BEEF-vdW gives a WNb3CN3(11-20) slab (#156) (7.3 Å thick film) (remark: doubtful: it includes the strain energy of another functional's geometry) a surface energy per unit area of 3.08 J/m^2. GGA-PBEsol gives a titanium monosilicide(010) slab (#63) (18.6 Å thick film) a surface energy per unit area of 2.17 J/m^2. LDA predicts that a GaMgAs(100) slab (#5) (11.1 Å thick film) (remark: doubtful: it includes the strain energy of another functional's geometry) has a surface energy per unit area of 0.60 J/m^2. PET-OMat-S (machine-learned potential) predicts that an Al4RhIr2Ca(10-10) slab (#166) (4.9 Å thick film) has a surface energy per unit area of 1.46 J/m^2. GGA-PBEsol predicts that a Ni5Ta(100) slab (#12) (15.2 Å thick film) has a surface energy per unit area of 2.71 J/m^2. HISS gives an Al2Au3(0001) slab (#166) (10.3 Å thick film) (remark: doubtful: it includes the strain energy of another functional's geometry) a surface energy per unit area of 0.92 J/m^2. GGA-PBEsol gives the (101) surface of Ti3Ru2Pt (P4/mmm) (11.7 Å film) a surface energy per unit area of 2.60 J/m^2. r²SCAN predicts that an AlIn4P2As3(010) slab (#8) (4.2 Å thick film) has a surface energy per unit area of 0.55 J/m^2.